First-principles data

GaS, neutral Ga vacancy in a sheet, 36-atom cell; PBE; net magnetic moment of the simulation cell (spin only): 1 μB; highest spin magnetic moment among all atomic sites: 0.139 μB
Cu2GaAlO4 (P-3m1), Cd substituting for Ga, 1 in 4; PBEsol; net magnetic moment of the simulation cell (spin only): 1.004 μB; highest spin magnetic moment among all atomic sites: 0.089 μB
AlB2N3 (#44), substitutional C impurity at the N site (4-fold site), 1 in 15; PBE; net magnetic moment of the simulation cell (spin only): 0.999 μB; highest spin magnetic moment among all atomic sites: 0.321 μB
low cristobalite (silica), neutral H interstitial, 24-atom cell; PBEsol; net magnetic moment of the simulation cell (spin only): 1 μB
ZrSnO4 (#164), substitutional P impurity at the O site (next to 3 Sn), 1 in 16; LDA; net magnetic moment of the simulation cell (spin only): 1 μB; highest spin magnetic moment among all atomic sites: 0.354 μB
Hf3TiS8 (#10), neutral Ti self-interstitial, 24-atom cell; r2SCAN+D3(BJ) (remark: doubtful: the moment doesn't fit the electron count, so bands are partly filled on this k-mesh); net magnetic moment of the simulation cell (spin only): 0.793 μB; highest spin magnetic moment among all atomic sites: 0.356 μB
K4ZnAs2 (#166), substitutional Al impurity at the Zn site, 1 in 4; PBEsol (remark: doubtful: the moment doesn't fit the electron count, so bands are partly filled on this k-mesh); net magnetic moment of the simulation cell (spin only): 0.750 μB; highest spin magnetic moment among all atomic sites: 0.029 μB
Al3PAs2 (#156), substitutional Ti impurity at the Al site (site 2 of 6), 1 in 18; LDA; net magnetic moment of the simulation cell (spin only): 1.001 μB; highest spin magnetic moment among all atomic sites: 0.693 μB
β-silicon nitride, substitutional Sb impurity at the Si site, 1 in 12; LDA (remark: doubtful); net magnetic moment of the simulation cell (spin only): 0.333 μB; highest spin magnetic moment among all atomic sites: 0.155 μB
hafnium titanate (#31), substitutional Sb impurity at the Ti site, 1 in 4; PBEsol; net magnetic moment of the simulation cell (spin only): 1 μB; highest spin magnetic moment among all atomic sites: 0.142 μB
rhombohedral Al4C3 (R-3m), neutral Al vacancy (site 2 of 2), 28-atom cell; revPBE (remark: doubtful); net magnetic moment of the simulation cell (spin only): 0.299 μB; highest spin magnetic moment among all atomic sites: 0.066 μB
GaAlB4N6 (#8), substitutional Pb impurity at the Al site, 1 in 6; LDA; net magnetic moment of the simulation cell (spin only): 1 μB; highest spin magnetic moment among all atomic sites: 0.409 μB
AlGa2P3 (#119), neutral Al vacancy defect, 30-atom cell; r2SCAN (remark: doubtful: the moment doesn't fit the electron count, so bands are partly filled on this k-mesh); net magnetic moment of the simulation cell (spin only): 2.787 μB; highest spin magnetic moment among all atomic sites: 0.210 μB
CdZn5S6 (#156), neutral Zn vacancy defect (site 3 of 5), 36-atom cell; r2SCAN+D3(BJ) (remark: doubtful: the moment doesn't fit the electron count, so bands are partly filled on this k-mesh); net magnetic moment of the simulation cell (spin only): 0.875 μB; highest spin magnetic moment among all atomic sites: 0.094 μB
layered Li2MnO3, substitutional Cd impurity at the Li site (site 2 of 3), 1 in 12; revPBE (remark: doubtful); net magnetic moment of the simulation cell (spin only): 0.000 μB; highest spin magnetic moment among all atomic sites: 2.625 μB
In2Mn2O7 (#227), neutral antisite Mn on the In sublattice, 44-atom cell; PBEsol; net magnetic moment of the simulation cell (spin only): 28 μB; highest spin magnetic moment among all atomic sites: 3.868 μB